DFT results

Random substitution of silicon by niobium in NbSi$_{2}$ (P6$_{2}$22) (c = 5.8/100 per lattice site, or 9% relative to Si sites only) was studied in GGA-PBEsol, where its shortest distance from Nb to the nearest Nb equals 2.64 Å, its shortest distance from Nb to the nearest Si equals 2.56 Å and its shortest distance from Si to the nearest Si equals 2.48 Å.